DFT results

We ran PBEsol on Mg4MnSe2Te3 in Imm2 (remark: not the ground state) and found that its softest optical mode frequency at q = 0 (negative if unstable) is 34.99 cm⁻¹.